DFT results

compound, space group, case, functional, remark, result
AuAlS2, #84, -, mTASK, -, mean electron mass 0.58 m_e
MgRh2Zn3Si2, #156, -, TM, -, density of states within about 0.4 eV of the Fermi level 0.205 states/eV per atom
CaLa9Y2, #123, "neutral interstitial Y, supercell size: 24 atoms", r2SCAN+SOC, -, density of states within about 0.4 eV of the Fermi level 1.218 states/eV per atom
Ti4Nb4Rh, #139, "Ta atom occupying a Nb lattice site, 1 out of 12", r2SCAN+SOC, doubtful: it includes the strain energy of another functional's geometry, substitution energy 0.1 eV
GdCo2Ge2, #139, "neutral Co monovacancy, 30-atom host supercell, chemical potentials taken from the elemental phases", PBEsol, -, defect formation energy 1.0 eV
chalcopyrite AgInTe2, -, "Bi atom occupying a Te lattice site, 1 out of 16", PBEsol, "doubtful: the moment doesn't fit the electron count, so bands are partly filled on this k-mesh", net spin moment of the cell 0.681 μB; largest spin moment on one atom 0.142 μB
FeNiZn2, #123, "(110) face, slab thickness = 7.4 Å", LDA, -, net moment 0.6 μB/atom
Ca6GaAl, -, "(100) film, about 13 Å thick ({110} on the underlying tetragonal axes), with In for the outermost Al", HSE06, -, calculated band gap 0.0 eV
Cu2HgGeS3Se, #8, "Ga atom occupying a Hg lattice site, 1 out of 4", r2SCAN, -, lattice constant a 7.859 Å; lattice constant b 7.832 Å; lattice constant c 6.613 Å; mean distance from the doped site to its 4 nearest neighbours 2.384 Å; change in volume per atom -0.633 %
Tl2CO3, #12, "(001) face, slab thickness = 12.8 Å", HSE06, -, calculated band gap 4.2 eV
PbCdZn2Se4, I-4, "(100) surface, 15.3 Å film", HSE06, -, calculated smallest direct gap 2.257 eV
SnGeSiO6, #149, "(11-20) face, slab thickness = 9.6 Å", r2SCAN+rVV10, doubtful: it includes the strain energy of another functional's geometry, surface energy 1.9 J/m2
BaLa2Se3, #164, "neutral La-on-Ba antisite defect, 24-atom host supercell, chemical potentials taken from the elemental phases", HSE06, doubtful: it includes the strain energy of another functional's geometry, defect formation energy 0.5 eV
HgZn2SSe2, #6, "neutral Zn monovacancy (site 1 of 4), supercell size: 24 atoms", HSE06, -, calculated widest gap near the Fermi level 1.452 eV; calculated gap between filled and empty levels 0.000 eV
Ag4CuIn, Cm, "neutral H interstitial, 36-atom cell", r2SCAN, -, density of states within about 0.4 eV of the Fermi level 0.253 states/eV per atom
Pd5Zn4Al, #123, "(110) face, slab thickness = 6.6 Å", PBEsol, -, calculated band gap 0.0 eV
AgCu7, #10, "Au atom occupying a Cu lattice site (site 5 of 5), 1 out of 28", HSE06, -, density of states within about 0.4 eV of the Fermi level 0.220 states/eV per atom
Ag5Sn, #155, "Pb atom occupying a Sn lattice site, dopant: Pb, 25%", MVS, -, density of states within about 0.4 eV of the Fermi level 0.272 states/eV per atom
Al3B5N5P3, #8, "neutral Al monovacancy (site 3 of 3), supercell size: 32 atoms", r2SCAN-L, doubtful, net spin moment of the cell 1.033 μB
InGaS3, P61, "Pb substituting for In, 1 in 6", LDA, doubtful: it includes the strain energy of another functional's geometry, substitution energy 1.4 eV
HfIrCoAl, #216, "(110) face, slab thickness = 8.7 Å", PET-OMat-S (machine-learned potential), -, surface energy 1.8 J/m2
V3W3Ge2, #155, -, PBEsol, without LO-TO splitting, top optical phonon 338 cm-1
PbZrO3, Amm2, -, PBEsol, -, calculated band gap 2.6 eV
Li2MgBr4, #65, -, HSE06, -, calculated widest gap near the Fermi level 5.830 eV; calculated gap between filled and empty levels 5.830 eV